compound, space group, case, theory, remark, result
CH3CH(CH3)OH* → CH3CH(CH2)OH* + H* on Mo(110) precovered with 10.7 F/nm², -, lateral cell area: 1.12 nm², optB88-vdW//rev-vdW-DF2, "the same calculation in rev-vdW-DF2 missed its lab check on clean surfaces' barriers; the layer has a lower arrangement that the search missed; the layer rearranges into a higher form than its reference, and a lower one may exist; any barrier to entering the layer is left out", apparent activation energy relative to the gas-phase reactant -0.25 eV
"SnSSe (S/Sn/Se, bottom to top) atop monolayer ZrSe2, AbC BaC stacking", -, "stacking notation starts at the bottom, capitals mark anions, common in-plane lattice imposed on the layers", rev-vdW-DF2 with spin-orbit coupling, "not checked against measurements; rough, as the gap is nearly or fully closed", vacuum-aligned VBM at Γ (upper-side vacuum) -5.406 eV; layer 1 contribution to the VBM (layers counted from the bottom) 100 %; layer 2 contribution to the VBM (layers counted from the bottom) 0.00 %; conduction band minimum at M relative to the top vacuum level -5.361 eV; fraction of the CBM state localized on layer 1 from the bottom 33 %; fraction of the CBM state localized on layer 2 from the bottom 67 %
HfB2, P6/mmm, "dissolved Y, rich limits set by the pure elements or spontaneous vacancies, ignoring other compounds", r2SCAN, this method missed its lab check; may not be converged with the cell's size; this route is in doubt, "equilibrium activation energy for diffusion by the Hf vacancy mechanism, relative to its most stable site (Hf-rich limit) 11.33 eV; Q (V_Hf mechanism, equilibrium, B-rich, from the most stable site) 8.12 eV"
"6-atom Fe cluster on the β-Si3N4(10-10) surface with NH2 and NH groups at 4.5 and 4.5 per nm², respectively", -, "minimum-energy configuration found, non-reacted with the surface", PBEsol, the same calculation in r2SCAN+rVV10 missed its lab check, formation energy per atom with respect to bulk metal 2.09 eV; E_b/n relative to isolated gas-phase atoms (positive = bound) 3.57 eV
"first transition state in cleaving the Zr-O bond of a Zr(OH)F2-OZr(OH)3 cluster (model of ZrO2) with H2O2 in water, keeping the O-O bond of H2O2", -, "3 further explicit waters, etchant at 1 mol/L, a path on which the metal first binds the new group; at this point: Zr-O forms", B3LYP-D4/C-PCM, -, internuclear distance of the scissile Zr–O bond to the leaving group 1.954 Å; unsigned wavenumber of the imaginary mode 83 cm-1; Zr-O distance (forming bond) 2.966 Å; forming bond–leaving group bond angle 71 deg
Ni, "Fm-3m, No. 225", "close-packed B-type step (triangular microfacet) on the (111) surface, non-reconstructed (775) vicinal slab, 1 ML step height, 13.4 Å terrace width", PBEsol, -, reduction in step energy per period due to relaxation 57 meV; number of extra broken bonds per step period relative to the terraces (2.94 Å cutoff) 2; step-edge repeat length 2.45 Å; h_step 2.00 Å
monoclinic (P21/c) Hf0.5Zr0.5O2 with Y on 6.25% of the cation sites and H on 3.12% of the anion sites, -, "stress-free, one quasi-random Hf15Zr15Y2O62H2 cell", LDA, not checked against measurements, theoretical energy gap (counting any defect levels) 3.83 eV
Re_4/ML-MoTe2 (ML = monolayer), -, "minimum-energy configuration found, non-reacted with the surface", rev-vdW-DF2, the same calculation in r2SCAN+rVV10 missed its lab check; an atom lies within the surface; includes the cost of raising sunken adatoms to the surface; rests on an intact structure that is metastable against reacting with the surface, energy gain per atom on clustering of isolated adatoms (positive if clustering is favorable) -0.39 eV; E_(N−1) + E_1 − E_N (adsorbed clusters and isolated adatom) 1.10 eV
non-crystalline In-Zn oxide of metal composition In:Zn = 1:5, -, "O atom (neighbours Zn at 1.96 Å (which has 4 O), Zn at 1.97 Å (4 O), Zn at 2.02 Å (5 O), In at 2.14 Å (6 O)), pristine structure from quench run 5, 1 eV line broadening, absolute energy scale set by the measured peak of ZnO", LAK with a full core hole on r²SCAN geometries, not checked against measurements; a learned potential made the glass, cross section at the 1st of 3 maxima in the O K-edge NEXAFS spectrum 0.94 Mb; absolute height of the 2nd of 3 peaks in the oxygen K-edge absorption spectrum 0.96 Mb; σ_abs at the 3rd of 3 O K-edge peaks 0.42 Mb
diffusion of the Al self-interstitial along the coincidence interface of NiAl(110) with Ta-terminated WC-type TaN(0001), -, "13:20 surface unit cells, twist angle 16.1°, in-plane strain in TaN of 1.5% and -0.6%", r2SCAN, "this method missed its lab check; an idealized interface; the defect's lowest form includes an antisite, and might come apart", segregation energy referenced to the identical defect in bulk NiAl (negative values favor segregation) -3.47 eV
hexagonal BN, -, "nearest-neighbor C_N–H_i pair, at the measured lattice, charge -1, spin 1/2, about C3v symmetry, nucleus: C with 1 H at 1.29 Å and 3 B at 1.51 Å, part of the defect, 1.29 Å from the atom with the most spin", PBEsol on HSE06 geometries, this charge is never the stable one, ¹³C Fermi contact term a 80.1 MHz; dipolar ¹³C hyperfine coupling constant T (A∥ = a_iso + 2T) 3.23 MHz; site spin magnetisation (Voronoi-cell integration) 0.062 electrons
reaction Rh(C2H4)2(Cp)* → Rh(cyclo[CCHCHCHCH])(C2H4)2* + H* on Rh(211) precovered with 7.3 CO per nm², -, lateral cell area: 1.78 nm², optB88-vdW//rev-vdW-DF2, "the same calculation in rev-vdW-DF2 missed its lab check on clean surfaces' barriers; an adsorbate's ring lies on the surface, and has nearly left its metal; an adsorbed state may be short-lived", transition-state energy relative to the adsorbed reactant 0.57 eV
V_O–H pair near the amorphous Al2O3/β-Ga2O3(-201) heterointerface, -, "β-Ga2O3, d = 6.0 Å from interface 1", r2SCAN, one site in one model; a metastable level in HSE06; the passivant doesn't stay bonded at the defect; its depth differs with its charge; the same calculation in HSE06 missed its lab check, ε(+3/+2) above the β-Ga2O3 valence band maximum 2.67 eV
o-HfO2, "Pca21, No. 29", "nearest-neighbor Y_Hf–V_O pair, charge +2, spin 1/2, on the O site with 3 Hf at a mean 2.10 Å, about C1 symmetry, nucleus: Hf with 7 O at 2.08 to 2.23 Å, 2.11 Å from the atom with the most spin", HSE06, the electron may be partly the host's own; the isotropic part lacks core polarization, hafnium-177 hyperfine interaction tensor eigenvalue closest to zero -15.8 MHz; principal component of A(¹⁷⁷Hf) with the second-largest magnitude -15.8 MHz; ¹⁷⁷Hf principal hyperfine coupling constant (largest in magnitude) -17.2 MHz
Ge, -, "nearest-neighbor As_Ge–V_Ge pair, spin magnetic moments of 1 and 0 μB in charge states 0 and -1, respectively", HSE06, "the spin is unsure; other motions may carry the capture; depends on the cell's size; such barriers missed their lab check, and real ones can be far lower", electron capture barrier from Marcus theory (initial charge state 0) 0.65 eV
amorphous In-Ga-Zn oxide (In:Ga:Zn = 3:2:1), -, "In atom (bonded to 6 O; 3.88 Å from the defect) at an O vacancy (charge +2; the missing O was bonded to 1 In and 2 Ga; nearest metals In at 2.3 Å, Ga at 2.3 Å, Ga at 2.4 Å, In at 2.9 Å and In at 3.4 Å)", HSE06 on r²SCAN geometries, "such values missed their lab check, which had only other elements; a learned potential made the glass; includes a lasting rearrangement of the glass", quadrupole coupling constant C_Q of ¹¹⁵In 187 MHz
InAlP2, "P-4m2, No. 115", point defect N_P, r²SCAN with HSE06 band edges, a charge may not be stable; a further charge may be stable, maximum stable charge state 0.00 e; lowest value of q among the stable charge states -2 e
"free-standing HfO2 slab (parent phase: polar orthorhombic Pca21, orientation: (001), cation layers: 6)", -, "polar along c, 1×2 in-plane supercell, 2 ion pairs adsorbed (OH⁻ on the positive side, H⁺ on the negative side), 2 substitutional samarium on hafnium sites and 1 oxygen vacancy per 52 Å² supercell, dopants in the cation plane nearest the negative polar surface", one-shot HSE06 on r²SCAN+rVV10 orbitals and geometries, not checked against measurements; sensitive to the arrangement of H; the k-mesh can miss a band edge; 4f levels left out, IP (P⁻ surface) 7.32 eV; electron affinity of the negative polar surface 1.81 eV
HfZrO4, "P-1, No. 2", "point defect Sc_Zr, ordered alloy", HSE06, less sure for a partly filled d or f shell; the host's gap may be too narrow; not checked against measurements, double donor level (+/2+) above E_v 0.39 eV; double donor level (+/2+) below E_c 5.06 eV; transition level (−/+) above E_v 0.98 eV; transition level (−/+) below E_c 4.47 eV
TaC, "Fm-3m, No. 225", "free-standing (111) nanofilm (thickness 0.64 nm), 5 atomic layers, Ta-terminated on both sides, T = 300 K, transport along [10-1]", PBEsol + non-self-consistent spin-orbit coupling on rescaled r²SCAN geometries, not checked against measurements, ballistic conductance per unit width G/W 7.50 G₀/nm; area-specific ballistic conductance G_bal/A 0.906 ×10¹⁵ S/m²; Sharvin conductance per unit area relative to the bulk value 0.839; fraction of bulk conductivity at the same constant scattering time 0.368
GaP, "F-43m, No. 216", "Ga knock-on, 4 P nearest neighbours, 144-atom supercell at 0 K, initial velocity ~3° from [-1-1-1] and 68° from the vector to one of those neighbours, aimed to miss the P atom 4.0 Å ahead by 2.1 Å", r²SCAN molecular dynamics, not checked against measurements, threshold displacement energy for any permanent damage 9.52 eV; displacement threshold T_d for generating any Frenkel pair 9.52 eV
the reaction Pt(CO)* → Pt* + CO* on Pt(111), -, -, rev-vdW-DF2, -, "platinum-carbon distance in the activated complex (bond being broken) 2.58 Å; magnitude of the imaginary vibrational wavenumber at the saddle point, slab kept rigid 184 cm-1; net atomic Bader charges summed over the adsorbate in the transition state -0.09 e; zero-point energy contribution to the forward activation barrier -0.03 eV"
interstitial H in amorphous In2O3 (in cells of 150 atoms), -, independent structural model 1 with 150 atoms, HSE06 + transition-state theory with r²SCAN prefactors, "a learned potential made the glass; the activation energy is too high, to judge by measurements on In-Ga-Zn oxides", "E_a of defect diffusion in charge state +1, 100–400 °C 1.21 eV; log₁₀(D₀ / cm² s⁻¹) for charge state +1, 100–400 °C -1.3"
"ZnEt2 adsorbed on fluorinated MgO(111), with 13.1 bridging F per nm²", -, "adsorbed as the whole molecule, 1.09 per square nanometre", rev-vdW-DF2//r²SCAN+rVV10, not checked against measurements, "E_slab+ads − E_slab − E_ads,free -0.35 eV"
NiSi2, "Fm-3m, No. 225", point defect Sc_Ni, r2SCAN, not checked against measurements, solution energy of Sc relative to bulk Sc and bulk Ni 3.36 eV
gas-phase dissociation VH(OEt)3⁻ → V(OEt)3⁻ + H, -, -, ωB97M-V//ωB97X-D3(BJ), not checked against measurements, 0 K dissociation energy 2.89 eV
rutile TiO2 supercell (16 formula units) containing 1 interstitial Li plus 1 La substituting for Ti, -, "lowest-energy configuration found, zero stress, space group P1", r²SCAN+rVV10, not checked against measurements; the rutile cell is partly reconstructed; the rutile cell can't hold a distortion that may lower it, average Ti–ligand bond length 1.947 Å; minimum bond length around Ti 1.800 Å; Ti-site ECoN 5.5; Δr_max(Ti) from the ideal site 0.28 Å; average La–ligand bond length 2.318 Å; minimum bond length around La 2.238 Å
H2O adsorbed on Ru(10-15) precovered with 2.2 tmm per nm², -, "1.35 nm² cell, tmm: trimethylenemethane", RPBE//rev-vdW-DF2, the same calculation in rev-vdW-DF2 missed its lab check on clean surfaces; the layer rearranges into a lower form than its reference; the search may have missed a lower arrangement of the layer, chemisorption or physisorption energy (negative if bound) -0.12 eV; adsorption energy difference from the bare surface (positive if weaker) 0.28 eV
GaSb, "F-43m, No. 216", "Ga knock-on, 6.91 eV PKA bonded to 4 Sb, 144-atom supercell, 0 K, recoil along [0.34 0.92 -1], 49° from the direction to a bonded neighbor, impact parameter 1.1 Å relative to the Ga atom 4.2 Å ahead, single trajectory", r²SCAN molecular dynamics, -, potential energy increase ΔU with respect to the ideal lattice after 655.11 fs 5.39 eV
interstitial O near the a-Al2O3/a-InGaZn4O7 interface, -, "site in a-Al2O3 at 0.1 Å from interface no. 1, bound to 2 O in the +2 state and to 2 Al plus 3 Zn in the -2 state", TASK, one site in one model; one charge is only metastable; the glass itself may hold the carrier; the defect moves or rebonds away from this site; not converged with the cell's size; the same calculation in HSE06 missed its lab check, "E(0/-1) − E_V, with E_V of amorphous InGaZn4O7 -0.15 eV"
non-crystalline Ga-Zn oxide of metal composition Ga:Zn = 1:1, -, "O atom (of a hydroxyl; neighbours Zn at 2.01 Å (which has 3 O), Ga at 2.03 Å (4 O), Zn at 2.07 Å (4 O); H at 1.015 Å; 1.01 Å from the defect) at interstitial H (charge -1; as a hydroxyl; nearest metals Zn at 2.4 Å, Zn at 2.5 Å, Ga at 2.6 Å, Zn at 2.7 Å and Ga at 2.9 Å)", HSE06 on r²SCAN geometries, such values missed their lab check; a learned potential made the glass; metals trap two of the electrons, oxygen-17 quadrupolar coupling C_Q -3.73 MHz; η_Q 0.35
extra Co atom in borophosphosilicate glass at a 3:2:14 ratio of B to P to Si, -, "q = -1, midgap Fermi level, mean over the most stable site in each supercell", DD-PBE0 on r²SCAN geometries, not checked against measurements; the glass is a bond-switching model, incorporation energy relative to an isolated Co atom 0.22 eV